Formula & System & Functional & Remark & Trap energy E_T − E_V for the +6/+4 transition, with respect to the a-In2O3 valence band [eV] \\
\hline
V_O–S complex near the a-HfO2/a-In2O3 interface & d_int = 0.6 Å (in a-In2O3, from interface #1) & r2SCAN & one site in one model; one charge is only metastable; the glass itself may hold the carrier; the passivant doesn't stay bonded at the defect; includes a wider rearrangement of the stack; the same calculation in HSE06 missed its lab check & 1.32 \\